Simulation summary

Q: What does r2SCAN meta-GGA give for a Pd$_\text{Rh}$ center (11-fold site) in TiRh$_5$As in P4/mmm (1 in 20) (remark: doubtful: the average over energy may be far from the value at the Fermi level itself, and can even change the other way)?
A: The density of states within about 0.4 eV of the Fermi energy is 0.721 states/eV per atom.